DFT results

1. the gas-phase dissociation PH2(NEt2)⁺ → PH(NEt2) + H⁺: ωB97M-V//ωB97X-D3(BJ) (remark: not checked against measurements) 0 K dissociation energy 8.93 eV
2. gas-phase dissociation ZrCp2Cl2⁻ → ZrCpCl2⁻ + Cp: ωB97M-V//ωB97X-D3(BJ) (remark: not checked against measurements; a ground state's spin is unsure) 0 K dissociation energy 3.80 eV